Simulation summary

According to HSE06, the point defect Ag(Hf) in baddeleyite-type HfO2 (most stable configuration of each charge state) (remark: not checked against measurements) has a charge-state transition level (-2/-1) referenced to the VBM of 2.09 eV, a pressure derivative of the (-1/-2) level position above the valence-band maximum of 22 meV/GPa and a pressure derivative of the (-1/-2) level depth below the conduction-band minimum of -22 meV/GPa.
At the G0W0 from r2SCAN + r2SCAN relaxation energies level, the point defect Nb(Si) in beta-N4Si3 (P6_3/m) (remark: less sure for a partly filled d or f shell; the host's gap may be too narrow; not converged with the cell's size; not checked against measurements) shows a charge-state transition level (0/+1) referenced to the VBM of 2.94 eV.